Calculated properties

With PBEsol ΔSCF on HSE06 geometries, we obtain for a Si atom (bonded to 1 H at 1.53 Å, 2 O at 1.67 to 1.68 Å and 2 Si at 2.37 to 2.58 Å; bonded to the added H; 0.4 Å into the Si0.75Ge0.25 from the interface) at interstitial H (charge -1; 0.7 Å into the amorphous SiO2 from the interface) in a stack of SiO2 on Si0.75Ge0.25(001) biaxially strained to the Si lattice constant (remark: atoms' shifts narrowly missed their lab check; one small model of the interface; the alloy is an ordered stand-in; the frozen core made Si's shifts 12% too large in test molecules) a ΔBE(Si 2p) vs. the interior average of defect-free Si0.75Ge0.25 of 0.86 eV, a ΔE_init(Si 2p) relative to the mean binding energy inside defect-free Si0.75Ge0.25 of 0.18 eV and a contribution of final-state effects to the silicon 2p XPS peak shift from the mean position inside the Si0.75Ge0.25 without the defect of 0.68 eV.